Simulation summary

Crystal	Symmetry	Case	Theory	Result
Zr2TiWN4	C2/m	-1% biaxial strain in the (100) plane	r²SCAN	a-axis length 10.29 angstrom; unit-cell parameter b 3.104 angstrom; lattice parameter c 5.504 angstrom; ρ_calc 9.058 g/cm3; ⟨dNN⟩ 2.157 angstrom; shortest Zr–neighbor distance in the first coordination shell 2.224 angstrom
tetragonal Ca₂LiGa₃Al₄ intermetallic	P4̄m2, no. 115	-	r²SCAN	a-axis length 4.217 angstrom; lattice parameter c 11.20 angstrom; ρ_calc 3.372 g/cm3; ⟨dNN⟩ 2.695 angstrom
rhombohedral AgNi₈In₃ intermetallic	R3m, no. 160	external pressure of 5 GPa	r²SCAN	a-axis length 4.790 angstrom; lattice parameter c 23.46 angstrom; ρ_calc 9.854 g/cm3; ⟨dNN⟩ 2.511 angstrom; shortest Ag–neighbor distance in the first coordination shell 2.782 angstrom; longest Ag–X distance (X = first-shell neighbor) 2.890 angstrom
Ge3Sb2Se3Te3	R3m	-	r2SCAN+rVV10	a-axis length 4.072 angstrom; lattice parameter c 62.30 angstrom; ρ_calc 6.022 g/cm3; ⟨dNN⟩ 2.802 angstrom